First-principles data

(110) face of GaP, otherwise bare, reaction PH3(g) + Cl* → PH2* + HCl(g) (exchange with a surface group; the molecule's H atom bonds to the surface group's Cl atom, and the rest of the molecule stays on the surface) at a surface Ga atom, a neighbouring P bears H, 1.25 nm² cell | r²SCAN+rVV10 (remark: the saddle may be that of another motion) | TS bond length of the new H-Cl bond: 1.30 Å | saddle-point distance R(P···H) of the bond broken in the reaction: 3.03 Å | saddle-point distance R(Ga···Cl) of the bond broken in the reaction: 2.79 Å
otherwise clean GaAs(001)–c(4 × 4)-α, reaction AsH2C(CH3)3(g) + Cl* → AsHC(CH3)3* + HCl(g) (exchange with a surface group; the molecule's H atom bonds to the surface group's Cl atom, and the rest of the molecule stays on the surface) at a surface Ga atom, a neighbouring As bears H, the dimer is the middle one of its block, 1.28 nm² cell | r²SCAN+rVV10 | transition-state interatomic distance of the H–Cl bond made in the reaction: 1.49 Å | transition-state interatomic distance of the As–H bond broken in the reaction: 1.86 Å | transition-state interatomic distance of the Ga–Cl bond broken in the reaction: 2.59 Å | minimum possible magnitude of the imaginary frequency at the saddle point: 437 cm⁻¹
alpha-cristobalite SiO2 (101) surface, single silanol coverage 4.9 /nm², reaction O-H* + O-SiCl3* → (O)2SiCl2* + HCl (later ligand exchange; following O-H* + SiCl4 → O-SiCl3* + HCl; the grafted Si is bonded to one O of the surface), 1.63 nm² cell | r²SCAN+rVV10 | transition-state interatomic distance of the H–Cl bond made in the reaction: 1.70 Å | transition-state interatomic distance of the Si–O bond made in the reaction: 1.78 Å | transition-state interatomic distance of the O–H bond broken in the reaction: 1.08 Å | transition-state interatomic distance of the Si–Cl bond broken in the reaction: 2.52 Å | minimum possible magnitude of the imaginary frequency at the saddle point: 206 cm⁻¹